DFT results

| Crystal | Symmetry | System | Theory | Atomic volume [Å³ per atom] |
|---|---|---|---|---|
| orthorhombic Na2CuAs | Cmcm | +2% uniaxial strain along [001] | HSE | 21 |